Compound	Symmetry	Case	Method	Remark	Result
amorphous Ga-Zn oxide (Ga:Zn = 1:2)	-	Ga atom (bonded to 4 O; 3.99 Å from the defect) at an O vacancy (charge +2; the missing O was bonded to 4 Zn; nearest metals Zn at 2.2 Å, Zn at 2.6 Å, Zn at 2.8 Å, Ga at 3.1 Å and Zn at 3.3 Å)	LAK on r²SCAN geometries	such values missed their lab check; a learned potential made the glass; includes a lasting rearrangement of the glass	quadrupole coupling C_Q of ⁷¹Ga 11.7 MHz
rhombohedral Bi2Se3	No. 166	potassium interstitial, with the pure elements as reservoirs	DFT-HSE06	a lower state may be missing; not checked against measurements	formation energy with Fermi level in mid gap -0.95 eV; most stable charge with Fermi level in mid gap 1 e; formation energy with Fermi level at valence band top (charge +1) -1.37 eV
bare Al(111)	-	ordered monolayer of the phosphonic acid C10H6F17O3P (R-PO(OH)2 → RPO3* + H2, R = 1H,1H,2H,2H-perfluorodecyl), 2.42 molecules per nm², 1 per cell	BEEF-vdW on rev-vdW-DF2 geometries	this kind of calculation missed its lab check; such changes were mostly too negative; a thicker slab binds a little more weakly	change in work function on coating 0.60 eV
a-InGaO (In:Ga = 1:5)	-	O atom (bonded to 1 In and 2 Ga; 3.03 Å from the defect) at an O vacancy holding one H (charge +1; as H on metal; the missing O was bonded to 1 In and 2 Ga; nearest metals Ga at 1.8 Å, In at 2.3 Å, Ga at 3.0 Å, Ga at 3.6 Å and Ga at 3.7 Å)	DFT-r2SCAN	not checked against measurements; a learned potential made the glass; includes a lasting rearrangement of the glass; without the cell's charged background, about 0.2 eV higher per unit of positive charge; with the core hole its sign may differ	initial-state O 1s binding-energy shift (relative to its element's mean in the defect-free film) 0.17 eV; initial-state O 1s binding-energy shift (relative to the same atom without the defect) 0.03 eV
Al-terminated NiAl(100) slab with Cu substituted at one Al site 2.9 Å below the surface	-	-	rev-vdW-DF2	this method missed its lab check on pure metals; the clean slab may be magnetic	substitution energy (Cu taken from solid Cu, Al returned to solid Al) 0.86 eV
aqueous-phase scission of the germanium–oxygen bond in Ge(OH)3-OGe(OH)3 (a molecular model for GeO2) by H3PO4	-	2 further explicit waters, etchant at 1 mol/L, an alternative to the lowest path found, associative path	LC-ωPBE-D3(BJ)/SMD//B3LYP-D4	this method missed its lab check	Gibbs energy barrier at 25 °C (largest rise from the reactants or any minimum reached first) 38.2 kJ/mol
F-terminated Si(100)-(2×1) (one F per dimer atom)	-	surface F atom (bonded to Si, and to Ta of the adsorbate; 0.2 Å above the adsorbate-free surface's top heavy atom) beside intact adsorbed Ta(NMe2)5, coverage 0.85 per nm²	r²SCAN on r²SCAN+rVV10 geometries	at best metastable, as a reacted form is lower	Bader charge of F (ground state) -0.85 e; Bader charge of F (with the core hole, counting its charge) -0.09 e
ZrAl3	No. 139	isolated 1.08 nm thick (001) slab, D023 structure, 7 atomic layers, both faces Al-terminated and cut 2.14 Å above the next Al/Zr layer, 300 K, current along [110]	RPBE on rescaled r²SCAN geometries	not checked against measurements	ballistic conductance per width (Fermi level shifted by -0.2 eV) 8.22 G₀/nm; ballistic conductance per width (Fermi level shifted by -0.1 eV) 8.42 G₀/nm; ballistic conductance per width (Fermi level shifted by +0.1 eV) 7.40 G₀/nm; ballistic conductance per width (Fermi level shifted by +0.2 eV) 7.47 G₀/nm
cubic In2O3	-	oxygen-site nitrogen, charge +2, spin 1/2, about C1 symmetry, nucleus: O with 1 N at 1.39 Å and 2 In at 2.21 to 2.48 Å, 1.39 Å from the atom with the most spin	r²SCAN on HSE06 geometries	-	quadrupole coupling eQVzz/h of ¹⁷O -10.8 MHz; net spin on the atom (in its Voronoi cell) 0.249 electrons
O interstitial defect in the vicinity of the orthorhombic Hf0.5Zr0.5O2(100)/a-Al2O3 interface	-	4.7 Å into the orthorhombic Hf0.5Zr0.5O2 from interface 2, bonded to 1 Hf + 2 Zr at charge 0, bonded to 2 Hf + 2 Zr at charge -2	DFT-r2SCAN	one site in one model; the defect moves or rebonds away from this site; its depth differs with its charge; the same calculation in HSE06 missed its lab check	effective correlation energy U (charge -1) -0.71 eV
the reaction CH3OH* → CH2OH* + H* on Mo(321) precovered with 1.2 PhEt per nm²	-	1.67 nm² cell, PhEt: ethylbenzene	harmonic transition-state theory on rev-vdW-DF2	this method missed its lab check on clean surfaces' barriers	log10 of the forward rate constant in s⁻¹ (200 °C) 6.5; log10 of the forward rate constant in s⁻¹ (300 °C) 7.5; log10 of the forward rate constant in s⁻¹ (400 °C) 8.2; log10 of the backward rate constant in s⁻¹ (300 °C, per site at unit coverages) 0.7
a single Mg adatom on monolayer MoTe2	-	unreacted with the surface	DFT-PBEsol	the same calculation in r2SCAN+rVV10 missed its lab check	binding energy against the free atom (positive if bound) 0.39 eV